Q: What does r2SCAN give for neutral C on the N site in Nb2CN [Cmc21] (supercell size: 32 atoms)?
A: The density of states within about 0.4 eV of the Fermi level is 0.542 states/eV per atom.

Task: estimate the WC result for Na on the Ca site (12-fold site) in Ca3Pd9B2Sn [P-3m1] (1/6 substitution) (remark: doubtful: it includes the strain energy of another functional's geometry).
Answer: substitution energy 1.9 eV

Q: What does LDA give for Pb on the Si site in barium scandium silicide (BaScSi) [P4/nmm] (1/8 substitution) (remark: doubtful: it includes the strain energy of another functional's geometry)?
A: The substitution energy is 0.3 eV.

Q: What does HSE06 give for O on the N site (site 1 of 6) in yttrium scandium indium nitride (YSc3In2N6) [P3m1] (1/24 substitution) (remark: doubtful: it includes the strain energy of another functional's geometry)?
A: The substitution energy is -2.8 eV.

Task: estimate the r2SCAN result for the (100) surface of Cr3Al4 [I4/mmm] (4.5 Å film) (remark: doubtful).
Answer: net magnetic moment 1.0 μB/atom

Q: What does optPBE-vdW give for Bi on the Hf site (next to 6 Se) in Hf2SnSe4Te2 [P3m1] (1/8 substitution)?
A: The density of states within about 0.4 eV of the Fermi level is 0.313 states/eV per atom.

Q: What does HSE06 give for a neutral N vacancy (next to 2 Al and 2 Ga) in In2GaAl2N5 [I-4m2] (50-atom cell, from the pure elements) (remark: doubtful: it includes the strain energy of another functional's geometry)?
A: The formation energy is 4.3 eV.

Q: What does HSE06 give for the (010) facet of HgSbTeI [Cm] (10.6 Å thick layer)?
A: The electron affinity is 3.9 eV.

Task: estimate the PBEsol result for a slab cut parallel to the (100) plane of potassium gold bromide (KAuBr3) (film thickness ~11 Å, plane indexed on the ordered lattice).
Answer: lattice constant a 7.225 Å, lattice constant b 8.054 Å, mean distance to the nearest neighbour 2.630 Å and height between the outermost atoms 10.55 Å

Q: What does r2SCAN+SOC give for neutral He in an interstitial position in Y8PTe4Se3 [R-3m] (supercell size: 32 atoms)?
A: The density of states within about 0.4 eV of the Fermi level is 0.389 states/eV per atom.

Q: What does PBEsol give for sodium ruthenium oxide (Na5RuO4) [C2/m]?
A: The formation energy is -1.3 eV/atom.

Task: estimate the PBEsol result for Zr on the Ta site in TaCo2Cu intermetallic [P4/mmm] (1/8 substitution).
Answer: substitution energy -0.3 eV

Q: What does PBEsol give for the (100) surface of Nb3Ru [Immm] (9.6 Å film)?
A: The surface energy is 3.0 J/m2.

Task: estimate the PBEsol result for Cs2Rb2K4PdPt3Te8 [P1].
Answer: volume 34 Å³/atom

Task: estimate the HSE06 result for MoIr2Co [I4/mmm] (remark: doubtful: it includes the strain energy of another functional's geometry).
Answer: formation energy -0.3 eV/atom

Task: estimate the MACE-MPA-0 (machine-learned potential) result for gold gallium antimonide (Au8Ga2Sb) [C2/m].
Answer: bulk modulus 92 GPa